Simulation summary

HSE06@PBE run on rubidium sulfide Rb2S3 in Cmc2_1, +1% biaxial strain in the (100) plane, other dimensions held finished: calculated smallest direct gap = 2.395 eV
DFT-r2SCAN run on ZrSnS4, sheet finished: calculated smallest direct gap = 1.303 eV
DFT-HSE06 run on strontium lanthanum niobium oxide Sr2LaNbO6 in I4/m finished: calculated smallest direct gap = 4.755 eV
DFT-PBEsol run on HAlO2, 2D sheet, +2.4% uniaxial strain in its plane, at right angles to a shortest lattice vector finished: calculated smallest direct gap = 4.396 eV
r²SCANh run on indium gallium aluminum antimonide In2Ga3AlSb6 in P3m1 finished: calculated smallest direct gap = 0.431 eV
PBEsol0 run on Pb4SeTe3 in R-3m finished: calculated smallest direct gap = 1.399 eV
GW (G₀W₀@PBEsol) run on Hg2Zn2S3Se in P3m1 finished: calculated smallest direct gap = 0.741 eV
GW (G₀W₀@PBE) run on ZrO2 in P42/nmc finished: calculated smallest direct gap = 5.595 eV [lab value: ZrO2 (tetragonal, P42/nmc): smallest direct gap = 5.87 eV (film, nanostructure, 5 nm layers in Al2O3 nanolaminate, Al2O3 absorption subtracted, optical transmission and reflection)]
DFT (LDA) run on SnSb2Te4, 2D sheet, -1.5% biaxial strain in its plane finished: calculated smallest direct gap = 0.820 eV
DFT-r2SCAN run on indium gallium aluminum oxide InGa2AlO6 in Cm, +1.6% biaxial strain in the (001) plane finished: calculated smallest direct gap = 2.871 eV
rev-vdW-DF2 run on Sn3Zn5Se7Te in Pm finished: calculated smallest direct gap = 1.402 eV
DFT-PBEsol run on Sr-Mg-Bi compound SrMg2Bi2 in P-3m1, on the lattice of CaMg2Bi2 finished: calculated smallest direct gap = 0.641 eV
HSE06@PBE run on Sn3PbO4, sheet finished: calculated smallest direct gap = 3.776 eV
RPBE run on rubidium sodium bromide Rb3Na2Br5 in I4/mmm, +3% biaxial strain in the (001) plane finished: calculated smallest direct gap = 3.883 eV
HSE06@PBE run on cadmium aluminum gallium sulfide CdAlGaS4 in P2 finished: calculated smallest direct gap = 3.414 eV
DFT-PBEsol run on HgCd3S2Se2 in P3m1, +3% biaxial strain in the (0001) plane, other dimensions held finished: calculated smallest direct gap = 0.145 eV